Crystal, Case, Method, Shortest bond from adsorbate C to surface Ir [Å]
CO adsorbed on the clean Ir(111) surface, "adsorbed as the whole molecule, 0.98 per square nanometre", rev-vdW-DF2, 1.85